DFT results

We ran rev-vdW-DF2 on the splitting of surface-bound Ta(HCl)NCl into surface-bound TaNCl and HCl on the nitrogen-terminated (10$\bar{1}$1) face of the epsilon phase of TaN (remark: a reactant or product has no intact minimum) and found that its transition-state Ta–Cl bond length for the bond being broken is 3.16 angstrom, its ν$_{imag}$ of the transition state (magnitude, slab frozen) is 46 1/cm, its q$_{ads}$(TS), net Bader charge is -0.26 e and its zero-point energy contribution to the forward activation barrier is -0.02 eV.
We ran rev-vdW-DF2 on Al(CH$_{3}$)$_{2}$Cl* + TaCl$_{5}$* -> Al(CH$_{3}$)$_{2}$Cl$_{2}$* + TaCl$_{4}$* on Al-terminated Al$_{3}$Ta (110) (remark: further bonds break past the saddle) and found that its transition-state Ta–Cl bond length for the bond being broken is 3.15 angstrom, its length of the forming Al-Cl bond in the transition state is 3.00 angstrom, its ν$_{imag}$ of the transition state (magnitude, slab frozen) is 51 1/cm, its q$_{ads}$(TS), net Bader charge is -2.88 e and its zero-point energy contribution to the forward activation barrier is -0.01 eV.
When dissociation of adsorbed Ta(CH$_{3}$)$_{3}$Cl$_{2}$ into Ta(CH$_{3}$)$_{3}$Cl* and Cl* on Si-terminated TaSi$_{2}$(10$\bar{1}$2) is calculated with rev-vdW-DF2, the transition-state Ta–Cl bond length for the bond being broken is 3.19 angstrom, the ν$_{imag}$ of the transition state (magnitude, slab frozen) is 119 1/cm, the q$_{ads}$(TS), net Bader charge is -1.16 e and the zero-point energy contribution to the forward activation barrier is -0.02 eV.